{"compound": "PtAg4Au", "space_group": "No. 12", "method": "r2SCAN", "unscreened plasma energy of free electrons [eV]": 6.79, "least unscreened plasma energy over polarisations [eV]": 6.17, "plasmonic quality −ε1/ε2 at 633 nm": 0.79, "sunlight absorbed by an opaque piece [%]": 29, "daylight through a 10 nm film [%]": 35, "width of hyperbolic range [eV]": 0.00}
{"compound": "Ca2Al2Ge3", "space_group": "C2/m", "method": "r2SCAN", "unscreened plasma energy of free electrons [eV]": 2.39, "least unscreened plasma energy over polarisations [eV]": 1.76, "lowest plasmon [eV]": 14.18, "sunlight absorbed by an opaque piece [%]": 59, "daylight through a 10 nm film [%]": 30, "width of hyperbolic range [eV]": 0.00}
{"compound": "YPd15Sb4", "space_group": "No. 123", "method": "r2SCAN", "unscreened plasma energy of free electrons [eV]": 3.09, "least unscreened plasma energy over polarisations [eV]": 1.72, "lowest plasmon [eV]": 13.30, "plasmonic quality −ε1/ε2 at 633 nm": 0.16, "sunlight absorbed by an opaque piece [%]": 40, "daylight through a 10 nm film [%]": 18}
{"compound": "V5Ga2C3", "space_group": "No. 166", "method": "r2SCAN", "unscreened plasma energy of free electrons [eV]": 3.54, "least unscreened plasma energy over polarisations [eV]": 1.54, "sunlight absorbed by an opaque piece [%]": 46, "daylight through a 10 nm film [%]": 23, "mean interband ε2 from 800 to 2500 nm": 30}
{"compound": "Mn2Co3Zn", "space_group": "No. 65", "method": "r2SCAN", "unscreened plasma energy of free electrons [eV]": 4.56, "least unscreened plasma energy over polarisations [eV]": 4.19, "lowest plasmon [eV]": 14.99, "sunlight absorbed by an opaque piece [%]": 43, "daylight through a 10 nm film [%]": 24, "width of hyperbolic range [eV]": 0.00}
{"compound": "ZrNbB3", "space_group": "Cmcm", "method": "r2SCAN", "unscreened plasma energy of free electrons [eV]": 4.10, "least unscreened plasma energy over polarisations [eV]": 3.81, "lowest plasmon [eV]": 21.77, "sunlight absorbed by an opaque piece [%]": 44, "daylight through a 10 nm film [%]": 22, "width of hyperbolic range [eV]": 0.00}
{"compound": "LuFe6Ge6", "space_group": "No. 191", "method": "r2SCAN", "unscreened plasma energy of free electrons [eV]": 2.33, "least unscreened plasma energy over polarisations [eV]": 2.23, "lowest plasmon [eV]": 18.73, "sunlight absorbed by an opaque piece [%]": 46, "daylight through a 10 nm film [%]": 22, "width of hyperbolic range [eV]": 0.00}
{"compound": "Ta4Mn3Fe", "space_group": "No. 47", "method": "r2SCAN", "unscreened plasma energy of free electrons [eV]": 4.12, "least unscreened plasma energy over polarisations [eV]": 3.77, "lowest plasmon [eV]": 22.26, "sunlight absorbed by an opaque piece [%]": 44, "daylight through a 10 nm film [%]": 12, "width of hyperbolic range [eV]": 0.00}
{"compound": "Y4Ni3Zn", "space_group": "Pmm2", "method": "r2SCAN", "unscreened plasma energy of free electrons [eV]": 3.29, "least unscreened plasma energy over polarisations [eV]": 2.04, "lowest plasmon [eV]": 13.00, "plasmonic quality −ε1/ε2 at 633 nm": 0.27, "sunlight absorbed by an opaque piece [%]": 38, "daylight through a 10 nm film [%]": 27}
{"compound": "Sr2Zn3AlGe4", "space_group": "P-4m2", "method": "r2SCAN", "unscreened plasma energy of free electrons [eV]": 4.95, "least unscreened plasma energy over polarisations [eV]": 0.83, "lowest plasmon [eV]": 13.75, "sunlight absorbed by an opaque piece [%]": 43, "daylight through a 10 nm film [%]": 20, "width of hyperbolic range [eV]": 0.89}
{"compound": "Pd3Au2Bi", "space_group": "No. 164", "method": "r2SCAN", "unscreened plasma energy of free electrons [eV]": 5.33, "least unscreened plasma energy over polarisations [eV]": 4.83, "plasmonic quality −ε1/ε2 at 633 nm": 0.03, "sunlight absorbed by an opaque piece [%]": 38, "daylight through a 10 nm film [%]": 23, "width of hyperbolic range [eV]": 0.00}
{"compound": "Zr3Co2Ir", "space_group": "Cmmm", "method": "r2SCAN", "unscreened plasma energy of free electrons [eV]": 4.36, "least unscreened plasma energy over polarisations [eV]": 3.69, "lowest plasmon [eV]": 14.91, "sunlight absorbed by an opaque piece [%]": 47, "daylight through a 10 nm film [%]": 25, "width of hyperbolic range [eV]": 0.00}
{"compound": "Nb2V4W5", "space_group": "No. 2", "method": "r2SCAN", "unscreened plasma energy of free electrons [eV]": 5.48, "least unscreened plasma energy over polarisations [eV]": 5.08, "lowest plasmon [eV]": 10.74, "plasmonic quality −ε1/ε2 at 633 nm": 0.08, "sunlight absorbed by an opaque piece [%]": 35, "daylight through a 10 nm film [%]": 18}
{"compound": "MgRhGe2", "space_group": "No. 63", "method": "r2SCAN", "unscreened plasma energy of free electrons [eV]": 4.32, "least unscreened plasma energy over polarisations [eV]": 3.74, "lowest plasmon [eV]": 17.85, "sunlight absorbed by an opaque piece [%]": 44, "daylight through a 10 nm film [%]": 22, "width of hyperbolic range [eV]": 0.00}
{"compound": "HfRu4Zn2Ge", "space_group": "No. 123", "method": "r2SCAN", "unscreened plasma energy of free electrons [eV]": 4.78, "least unscreened plasma energy over polarisations [eV]": 4.38, "lowest plasmon [eV]": 19.02, "sunlight absorbed by an opaque piece [%]": 43, "daylight through a 10 nm film [%]": 33, "width of hyperbolic range [eV]": 0.00}
{"compound": "NaCeIrH6", "space_group": "No. 216", "method": "r2SCAN", "unscreened plasma energy of free electrons [eV]": 1.23, "lowest plasmon [eV]": 7.82, "sunlight absorbed by an opaque piece [%]": 75, "daylight through a 10 nm film [%]": 75, "mean interband ε2 from 800 to 2500 nm": 6.6}
{"compound": "La2PdGa4Al3", "space_group": "No. 115", "method": "r2SCAN", "unscreened plasma energy of free electrons [eV]": 3.33, "least unscreened plasma energy over polarisations [eV]": 2.37, "lowest plasmon [eV]": 13.53, "plasmonic quality −ε1/ε2 at 633 nm": 0.32, "sunlight absorbed by an opaque piece [%]": 37, "daylight through a 10 nm film [%]": 18}
{"compound": "Ca2Ag2Zn", "space_group": "No. 127", "method": "r2SCAN", "unscreened plasma energy of free electrons [eV]": 5.31, "lowest plasmon [eV]": 9.36, "plasmonic quality −ε1/ε2 at 633 nm": 1.8, "sunlight absorbed by an opaque piece [%]": 23, "daylight through a 10 nm film [%]": 43, "width of hyperbolic range [eV]": 0.00}
{"compound": "SrNi", "space_group": "Cmcm", "method": "r2SCAN", "unscreened plasma energy of free electrons [eV]": 3.01, "least unscreened plasma energy over polarisations [eV]": 2.44, "lowest plasmon [eV]": 6.28, "sunlight absorbed by an opaque piece [%]": 50, "daylight through a 10 nm film [%]": 32, "width of hyperbolic range [eV]": 0.00}
{"compound": "La2NiAu", "space_group": "No. 11", "method": "r2SCAN", "unscreened plasma energy of free electrons [eV]": 4.14, "least unscreened plasma energy over polarisations [eV]": 3.73, "lowest plasmon [eV]": 11.95, "plasmonic quality −ε1/ε2 at 633 nm": 0.23, "sunlight absorbed by an opaque piece [%]": 40, "daylight through a 10 nm film [%]": 27}
{"compound": "CaPtAgGa2", "space_group": "P4/nmm", "method": "r2SCAN", "unscreened plasma energy of free electrons [eV]": 5.43, "least unscreened plasma energy over polarisations [eV]": 4.33, "lowest plasmon [eV]": 11.87, "plasmonic quality −ε1/ε2 at 633 nm": 1.0, "sunlight absorbed by an opaque piece [%]": 28, "daylight through a 10 nm film [%]": 34}
{"compound": "MgPd3Ga2", "space_group": "No. 123", "method": "r2SCAN", "unscreened plasma energy of free electrons [eV]": 6.97, "least unscreened plasma energy over polarisations [eV]": 6.16, "lowest plasmon [eV]": 12.93, "plasmonic quality −ε1/ε2 at 633 nm": 1.6, "sunlight absorbed by an opaque piece [%]": 28, "daylight through a 10 nm film [%]": 52}
{"compound": "Y2CoInC", "space_group": "No. 123", "method": "r2SCAN", "unscreened plasma energy of free electrons [eV]": 2.62, "least unscreened plasma energy over polarisations [eV]": 2.40, "lowest plasmon [eV]": 14.07, "sunlight absorbed by an opaque piece [%]": 46, "daylight through a 10 nm film [%]": 27, "width of hyperbolic range [eV]": 0.00}
{"compound": "Al7C3N3", "space_group": "No. 186", "method": "r2SCAN", "unscreened plasma energy of free electrons [eV]": 1.60, "least unscreened plasma energy over polarisations [eV]": 0.11, "lowest plasmon [eV]": 0.97, "width of clear window above plasmon [eV]": 3.23, "sunlight absorbed by an opaque piece [%]": 81, "daylight through a 10 nm film [%]": 88}
{"compound": "Cr3N2", "space_group": "No. 167", "method": "r2SCAN", "unscreened plasma energy of free electrons [eV]": 2.15, "lowest plasmon [eV]": 13.89, "sunlight absorbed by an opaque piece [%]": 45, "daylight through a 10 nm film [%]": 22, "mean interband ε2 from 800 to 2500 nm": 34}
{"compound": "RuPtP", "space_group": "No. 62", "method": "r2SCAN", "unscreened plasma energy of free electrons [eV]": 4.89, "least unscreened plasma energy over polarisations [eV]": 4.49, "lowest plasmon [eV]": 21.96, "sunlight absorbed by an opaque piece [%]": 43, "daylight through a 10 nm film [%]": 26, "width of hyperbolic range [eV]": 0.00}
{"compound": "Ca2GaBiP", "space_group": "P21/m", "method": "r2SCAN+rVV10", "unscreened plasma energy of free electrons [eV]": 2.18, "least unscreened plasma energy over polarisations [eV]": 1.50, "lowest plasmon [eV]": 13.22, "sunlight absorbed by an opaque piece [%]": 64, "daylight through a 10 nm film [%]": 40, "width of hyperbolic range [eV]": 0.00}
{"compound": "CuZn", "space_group": "No. 62", "method": "r2SCAN", "unscreened plasma energy of free electrons [eV]": 9.01, "least unscreened plasma energy over polarisations [eV]": 8.60, "lowest plasmon [eV]": 12.18, "plasmonic quality −ε1/ε2 at 633 nm": 3.6, "sunlight absorbed by an opaque piece [%]": 18, "daylight through a 10 nm film [%]": 48}
{"compound": "LaNi5Ge2", "space_group": "No. 71", "method": "r2SCAN", "unscreened plasma energy of free electrons [eV]": 2.98, "least unscreened plasma energy over polarisations [eV]": 2.60, "lowest plasmon [eV]": 15.35, "plasmonic quality −ε1/ε2 at 633 nm": 0.34, "sunlight absorbed by an opaque piece [%]": 39, "daylight through a 10 nm film [%]": 30}
{"compound": "Mn2Sn", "space_group": "No. 194", "method": "r2SCAN", "unscreened plasma energy of free electrons [eV]": 3.04, "lowest plasmon [eV]": 15.45, "plasmonic quality −ε1/ε2 at 633 nm": 0.16, "sunlight absorbed by an opaque piece [%]": 44, "daylight through a 10 nm film [%]": 27, "mean interband ε2 from 800 to 2500 nm": 37}
{"compound": "HgSbAs", "space_group": "No. 156", "method": "r2SCAN+rVV10", "unscreened plasma energy of free electrons [eV]": 5.37, "least unscreened plasma energy over polarisations [eV]": 5.09, "lowest plasmon [eV]": 14.83, "sunlight absorbed by an opaque piece [%]": 35, "daylight through a 10 nm film [%]": 10, "width of hyperbolic range [eV]": 0.00}
{"compound": "Ca3YZn4", "space_group": "No. 123", "method": "r2SCAN", "unscreened plasma energy of free electrons [eV]": 4.80, "least unscreened plasma energy over polarisations [eV]": 3.75, "lowest plasmon [eV]": 11.96, "plasmonic quality −ε1/ε2 at 633 nm": 0.41, "sunlight absorbed by an opaque piece [%]": 36, "daylight through a 10 nm film [%]": 37}